Compound	Symmetry	System	Method	Density of states within about 0.4 eV of the Fermi level [states/eV per atom]
CoNiGe2	Pmn21	neutral Co vacancy, 32-atom cell	PBEsol	0.432